{"formula": "orthorhombic MnPtSe2", "sg": "Pmma, no. 51", "xc": "PBEsol", "volume [Å³/atom]": 17.6}